Calculations on tetragonal W3GeSi5 (110) in I4mm, no. 107 (6.8 Å thick) with DFT-PBEsol yield a γ_surf of 2.41 J/m².
Calculations on a (100) slab of CaAu2GaAl (t ≈ 8 Å, outermost Al atoms replaced with Zn) with DFT-PBEsol yield a density of electronic states g(E) within roughly 0.2 eV on either side of the Fermi level of 0.540 states/eV per atom.
Calculations on hexagonal Hf4InC2As (11-20) in P-6m2, no. 187 (6.7 Å thick) with DFT-HSE06 yield a vacuum work function of 3.52 eV.
Calculations on Bi substituting for Se (site 4 of 5) in Hf3V2Se10 in P-1 (1 in 20) with PBEsol+DMFT yield a largest long-lived d-shell local moment in the paramagnetic state of 2.010 μ_B and a largest instantaneous d-electron local moment of 2.472 μ_B.
With SCAN+rVV10, we obtain for triclinic ordered HgTe0.5S0.5 in P1, no. 1 a calculated bandgap of 0.74 eV.
Calculations on an isolated sheet of monoclinic TaSn3SSe7 in Pm, no. 6 (layer number N = 1) with BEEF-vdW yield a formation enthalpy of -0.40 eV per atom.
Calculations on Ta5Ru in C2/m with SCAN+rVV10 yield a density of electronic states g(E) within roughly 0.2 eV on either side of the Fermi level of 0.673 states/eV per atom.
With DFT-r2SCAN, we obtain for tetragonal Hf5C4N (001) in I4/m, no. 87 (9.2 Å thick) a mean nearest-neighbor separation of 2.250 Å, a geometric slab thickness excluding atomic radii of 6.944 Å and a closest atom–atom distance of 2.177 Å.
With DFT-r2SCAN, we obtain for Pd substituting for Rh in Y3IrRhPtZn3 in P3 (1 in 6) an energy of substitution of -0.15 eV.
Calculations on monoclinic Ba3Ga2 (110) in C2/c, no. 15 (18.4 Å thick) with DFT-HSE06 yield a calculated bandgap of 0.00 eV.
Calculations on cubic SrCaGe (110) in F-43m, no. 216 (10.4 Å thick) with DFT-PBEsol yield an ionization potential of 3.09 eV.
With HSE12, we obtain for a (001) film of CaPtH4 (about 10 Å thick (on the ordered crystal's own axes), with F for the outermost H) an ionization potential of 5.60 eV.
With PBEsol+DMFT, we obtain for tetragonal WCr3 in P4/mmm, no. 123 a largest long-lived d-shell local moment in the paramagnetic state of 0.244 μ_B and a largest instantaneous d-electron local moment of 2.082 μ_B.
With DFT-r2SCAN, we obtain for tetragonal NbNi2Al (110) in P4/mmm, no. 123 (13.7 Å thick) a γ_surf of 2.12 J/m².
With DFT-r2SCAN, we obtain for tetragonal Mg2AuIn in P4/mmm, no. 123 (remark: doubtful: the k-mesh, or the interpolation on it, may be too coarse) a length of lattice vector a of 3.259 Å and a c of 7.591 Å.
With r2SCAN+SOC, we obtain for the point defect v_Y^{0} (next to 2 Al and 5 Ga) in orthorhombic ordered YGa0.75Al0.25 in Pmm2, no. 25 (32 atoms per supercell, pure elements as reference) (remark: doubtful: it includes the strain energy of another functional's geometry) a defect formation enthalpy ΔHf of 3.56 eV.
Calculations on tetragonal ordered ScAs0.25P0.25Sb0.5 in P4/mmm, no. 123 with DFT-HSE06 yield a calculated bandgap of 0.00 eV.
Calculations on Hf5NbB4 in P4/m with DFT (LDA) yield a density of electronic states g(E) within roughly 0.4 eV on either side of the Fermi level of 0.758 states/eV per atom.
With DFT-r2SCAN, we obtain for cubic Ag3BiSe4 in P-43m, no. 215 a length of lattice vector a of 6.093 Å, a density of 6.229 g/cm^3, a mean nearest-neighbor separation of 2.625 Å and an average distance between Bi and its 4 nearest neighbours of 2.728 Å.
With DFT-PBEsol, we obtain for the (010) surface of NaO in Immm (19.4 Å film) a γ_surf of 0.51 J/m².
Calculations on orthorhombic BaHfSe3 (010) in Cmcm, no. 63 (10.7 Å thick) with HISS+SOC yield a calculated bandgap of 1.40 eV.
With DFT-HSE06, we obtain for tetragonal HfGeO4 in P4/nbm, no. 125 a formation enthalpy of -2.64 eV per atom.
With DFT (LDA), we obtain for an isolated sheet of monoclinic ordered W0.5Mo0.5SeTe in C2/m, no. 12 (2 layers thick) an ionization potential of 4.41 eV.
Calculations on NbV3Cu8 in C2/m with PET-OMat-S (machine-learned potential) yield a modulus of rigidity (Hill average) of 49.75 GPa, a Hill-averaged Young's modulus of 135.2 GPa, a highest Gamma-point phonon wavenumber of the calculated cell of 268.1 cm^-1, a formation energy referenced to the Immm phases of NbCu2 and VCu2 of -1.088 meV/atom, a Poisson's ratio νH in the Hill approximation of 0.359 and an isotropic aggregate VP of 5.246 km s⁻¹.